{"formula": "parallel bilayer of CdI2-type ZnCl2 on HfS2 sliding from AbC AbC to AbC BcA stacking", "case": "stacking sequence read from the bottom up, capital letters denote anions, lattice-matched by strain", "xc": "r2SCAN+rVV10", "remark": "not checked against measurements", "lattice parameter [Å]": 3.589, "HfS2 layer strain (biaxial) [%]": -1.05, "biaxial strain of the CdI2-type ZnCl2 layer [%]": 1.77, "electrostatic potential step change (top − bottom, in vacuum) [mV]": -29.5, "out-of-plane 2D switchable polarisation (magnitude of ΔPz/2) [pC/m]": 0.131, "E_bind in the AbC AbC stacking [meV/Å²]": 14.45}
{"formula": "AbbA–CaaC–AccA–CaaC-stacked 4L GaS", "case": "stacking listed bottom to top, anions in uppercase", "xc": "optB86b-vdW", "remark": "not checked against measurements", "lattice parameter fixed to that of the isolated monolayer [Å]": 3.592, "dipole potential step (upper vacuum relative to lower vacuum) [mV]": 14.3, "vertical 2D polarization (up is positive) [pC/m]": 0.127}
{"formula": "a 6-layer stack of MoS2 in AbA BcB CaC BcB AbA BcB stacking", "case": "sites lettered from the bottom, anions in capitals", "xc": "rev-vdW-DF2", "remark": "not checked against measurements", "lattice parameter fixed to that of the isolated monolayer [Å]": 3.163, "dipole potential step (upper vacuum relative to lower vacuum) [mV]": -63.2, "vertical 2D polarization (up is positive) [pC/m]": -0.560}
{"formula": "6-layer WSe2 film with stacking AbA BcB CaC BcB CaC BcB, lettered from the bottom", "case": "stacking listed bottom to top, anions in uppercase", "xc": "LDA", "remark": "not checked against measurements", "lattice parameter fixed to that of the isolated monolayer [Å]": 3.252, "dipole potential step (upper vacuum relative to lower vacuum) [mV]": -65.9, "vertical 2D polarization (up is positive) [pC/m]": -0.583}
{"formula": "parallel bilayer of CdI2-type ZnCl2 on PtS2 sliding from AbC AbC to AbC BcA stacking", "case": "stacking sequence read from the bottom up, capital letters denote anions, lattice-matched by strain", "xc": "optB86b-vdW", "remark": "not checked against measurements", "lattice parameter [Å]": 3.542, "electrostatic potential step change (top − bottom, in vacuum) [mV]": -66.2, "out-of-plane 2D switchable polarisation (magnitude of ΔPz/2) [pC/m]": 0.293, "maximum restoring shear stress for interlayer sliding away from AbC AbC stacking [MPa]": 312}
{"formula": "parallel bilayer of CdI2-type ZnBr2 on ZrSe2 sliding from AbC AbC to AbC BcA stacking", "case": "stacking sequence read from the bottom up, capital letters denote anions, lattice-matched by strain", "xc": "r2SCAN+rVV10", "remark": "not checked against measurements", "lattice parameter [Å]": 3.764, "ZrSe2 layer strain (biaxial) [%]": -0.73, "biaxial strain of the CdI2-type ZnBr2 layer [%]": 1.07, "electrostatic potential step change (top − bottom, in vacuum) [mV]": -46.9, "out-of-plane 2D switchable polarisation (magnitude of ΔPz/2) [pC/m]": 0.208, "E_bind in the AbC AbC stacking [meV/Å²]": 14.68}
{"formula": "HfSSe (Se-Hf-S from the bottom) on ZrS2 bilayer sliding from AbC AbC to AbC BcA stacking", "case": "stacking sequence read from the bottom up, capital letters denote anions, lattice-matched by strain", "xc": "rev-vdW-DF2", "remark": "not checked against measurements", "lattice parameter [Å]": 3.667, "electrostatic potential step change (top − bottom, in vacuum) [mV]": 14.9, "out-of-plane 2D switchable polarisation (magnitude of ΔPz/2) [pC/m]": 0.066}
{"formula": "bilayer of H-WSeTe (Se-W-Te from the bottom) sliding from AbA BaB to AbA CbC stacking", "case": "stacking listed bottom to top, anions in uppercase", "xc": "r2SCAN+rVV10", "lattice parameter fixed to that of the isolated monolayer [Å]": 3.419}
{"formula": "bilayer of GaSe-type Ga2SSe (S-Ga-Ga-Se from the bottom) on PtSe2 sliding from AbC AbbA to AbC BccB stacking", "case": "stacking sequence read from the bottom up, capital letters denote anions, lattice-matched by strain", "xc": "LDA", "remark": "not checked against measurements", "lattice parameter [Å]": 3.648, "electrostatic potential step change (top − bottom, in vacuum) [mV]": -112.2, "out-of-plane 2D switchable polarisation (magnitude of ΔPz/2) [pC/m]": 0.497, "ΔE_slide out of AbC AbbA stacking [meV per unit cell]": 26.07, "sliding energy barrier per unit area out of AbC AbbA stacking [meV/Å²]": 2.263, "sliding barrier out of AbC BccB stacking [meV per unit cell]": 14.08}
{"formula": "ZrSSe/HfSe2 heterobilayer (ZrSSe on top, ordered Se-Zr-S from the bottom) under interlayer sliding from AbC AcB to AbC BaC stacking", "case": "stacking sequence read from the bottom up, capital letters denote anions, lattice-matched by strain", "xc": "optB86b-vdW", "remark": "not checked against measurements", "lattice parameter [Å]": 3.718, "electrostatic potential step change (top − bottom, in vacuum) [mV]": -173.9, "out-of-plane 2D switchable polarisation (magnitude of ΔPz/2) [pC/m]": 0.770}
{"formula": "a bilayer of GaSe-type Ga2SSe (Se-Ga-Ga-S from the bottom) on GaSe-type Ga2SSe (S-Ga-Ga-Se from the bottom) sliding from AbbA BaaB to AbbA CbbC stacking", "case": "sites lettered from the bottom, anions in capitals", "xc": "rev-vdW-DF2", "remark": "not checked against measurements", "lattice parameter fixed to that of the isolated monolayer [Å]": 3.693}
{"formula": "AgScP2Se6 monolayer, CuInP2S6 structure type", "case": "relaxed from polar initial geometry, dipole pointing upward", "xc": "LDA", "remark": "not checked against measurements; it has no polar well", "lattice parameter [Å]": 6.328, "thickness d (outermost atomic plane to outermost atomic plane) [Å]": 3.49, "change in electrostatic potential from the vacuum below to the vacuum above [V]": 0.000}
{"formula": "bilayer of BiTeBr (Te-Bi-Br from the bottom) sliding from AbC AbC to AbC BcA stacking", "case": "stacking listed bottom to top, anions in uppercase", "xc": "rev-vdW-DF2", "remark": "not checked against measurements", "lattice parameter fixed to that of the isolated monolayer [Å]": 4.279, "electrostatic potential step change (top − bottom, in vacuum) [mV]": 17.3, "out-of-plane 2D switchable polarisation (magnitude of ΔPz/2) [pC/m]": 0.077}
{"formula": "antiparallel MgCl2-on-PtSe2 bilayer along the AbC AcB → AbC BaC sliding path", "case": "stacking sequence read from the bottom up, capital letters denote anions, lattice-matched by strain", "xc": "LDA", "remark": "not checked against measurements", "lattice parameter [Å]": 3.636, "electrostatic potential step change (top − bottom, in vacuum) [mV]": -53.2, "out-of-plane 2D switchable polarisation (magnitude of ΔPz/2) [pC/m]": 0.235, "ΔE_slide out of the AbC BaC stacking configuration [meV per unit cell]": 12.50, "energy barrier per unit area for interlayer sliding away from AbC BaC stacking [meV/Å²]": 1.091, "ΔE_slide out of the AbC AcB stacking configuration [meV per unit cell]": 10.58}
{"formula": "PtSSe (S-Pt-Se from the bottom) on ZrS2 bilayer sliding from AbC AbC to AbC BcA stacking", "case": "stacking sequence read from the bottom up, capital letters denote anions, lattice-matched by strain", "xc": "optB86b-vdW", "remark": "not checked against measurements", "lattice parameter [Å]": 3.639, "electrostatic potential step change (top − bottom, in vacuum) [mV]": 98.6, "out-of-plane 2D switchable polarisation (magnitude of ΔPz/2) [pC/m]": 0.437}
{"formula": "a bilayer of ZrSSe (Se-Zr-S from the bottom) on SnSe2 sliding from AbC AbC to AbC BcA stacking", "case": "sites lettered from the bottom, anions in capitals, strained to a common lattice", "xc": "rev-vdW-DF2", "remark": "not checked against measurements", "lattice parameter [Å]": 3.772, "electrostatic potential step change (top − bottom, in vacuum) [mV]": 54.6, "out-of-plane 2D switchable polarisation (magnitude of ΔPz/2) [pC/m]": 0.242}
{"formula": "AbA CaC AbA BcB CaC-stacked 5-layer MoSe2", "case": "stacking listed bottom to top, anions in uppercase", "xc": "rev-vdW-DF2", "remark": "not checked against measurements", "lattice parameter fixed to that of the isolated monolayer [Å]": 3.294, "dipole potential step (upper vacuum relative to lower vacuum) [mV]": -109.4, "vertical 2D polarization (up is positive) [pC/m]": -0.969}
{"formula": "4-layer stack of GaSe in AbbA CaaC BccB CbbC stacking", "case": "stacking listed bottom to top, anions in uppercase", "xc": "optB86b-vdW", "remark": "not checked against measurements", "lattice parameter fixed to that of the isolated monolayer [Å]": 3.773, "dipole potential step (upper vacuum relative to lower vacuum) [mV]": 47.1, "vertical 2D polarization (up is positive) [pC/m]": 0.417}
{"formula": "CuBiP2S6 monolayer, CuInP2S6 structure type", "case": "relaxed from polar initial geometry, dipole pointing upward", "xc": "LDA", "remark": "not checked against measurements; another form is lower than the polar one", "lattice parameter [Å]": 6.134, "thickness d (outermost atomic plane to outermost atomic plane) [Å]": 3.39, "vertical 2D polarization (up is positive) [pC/m]": 2.37, "change in electrostatic potential from the vacuum below to the vacuum above [V]": 0.267}
{"formula": "bilayer of α-In2Se3-type In2S3, top layer fourfold side down and bottom layer fourfold side up, sliding from AcBbA BcCaB to AcBbA CaAbC stacking", "case": "under -2% biaxial strain, stacking listed bottom to top, anions in uppercase", "xc": "rev-vdW-DF2", "remark": "not checked against measurements; a layer's own planes slip at some shifts, so it may keep its form only by symmetry", "fixed lattice constant (a = (1 + ε)a_monolayer at the applied strain ε) [Å]": 3.813, "electrostatic potential step change (top − bottom, in vacuum) [mV]": 0.2, "out-of-plane 2D switchable polarisation (magnitude of ΔPz/2) [pC/m]": 0.001, "peak shear stress between the layers [MPa]": 319}
{"formula": "bilayer of WSiGeN4 (N-Si-N-W-N-Ge-N from the bottom) sliding from AbBcBbA BaAcAaB to AbBcBbA CbBaBbC stacking", "case": "stacking listed bottom to top, anions in uppercase", "xc": "optB86b-vdW", "remark": "not checked against measurements", "lattice parameter fixed to that of the isolated monolayer [Å]": 2.957, "electrostatic potential step change (top − bottom, in vacuum) [mV]": 96.1, "out-of-plane 2D switchable polarisation (magnitude of ΔPz/2) [pC/m]": 0.425, "peak interlayer shear stress (out of AbBcBbA BaAcAaB stacking) [MPa]": 1135}
{"formula": "α-In2Se3-type single layer of AlGaSeTe2 whose five atomic planes run Te, Al, Se, Ga, Te from the bottom up", "case": "initialized polar with the tetrahedrally coordinated metal underneath the octahedrally coordinated one, then relaxed", "xc": "LDA", "remark": "not checked against measurements; the polar form is unstable; another form is lower than the polar one", "lattice parameter [Å]": 3.983, "thickness d (outermost atomic plane to outermost atomic plane) [Å]": 6.50, "z of the middle anion minus the mean metal z [Å]": 0.389, "vertical 2D polarization (up is positive) [pC/m]": -8.18, "change in electrostatic potential from the vacuum below to the vacuum above [V]": -0.924}
{"formula": "a bilayer of ZrSSe (S-Zr-Se from the bottom) on GaSe sliding from AbbA BaC to AbbA CbA stacking", "case": "sites lettered from the bottom, anions in capitals, strained to a common lattice", "xc": "rev-vdW-DF2", "remark": "not checked against measurements", "lattice parameter [Å]": 3.748, "electrostatic potential step change (top − bottom, in vacuum) [mV]": 23.3, "out-of-plane 2D switchable polarisation (magnitude of ΔPz/2) [pC/m]": 0.103}
{"formula": "parallel bilayer of CdI2-type ZnBr2 on HfSe2 sliding from AbC AbC to AbC BcA stacking", "case": "stacking sequence read from the bottom up, capital letters denote anions, lattice-matched by strain", "xc": "LDA", "remark": "not checked against measurements", "lattice parameter [Å]": 3.666, "electrostatic potential step change (top − bottom, in vacuum) [mV]": -72.8, "out-of-plane 2D switchable polarisation (magnitude of ΔPz/2) [pC/m]": 0.322, "energy barrier for sliding out of AbC AbC stacking [meV per unit cell]": 20.58, "areal sliding energy barrier out of AbC AbC stacking [meV/Å²]": 1.769, "sliding barrier relative to AbC BcA stacking [meV per unit cell]": 5.63}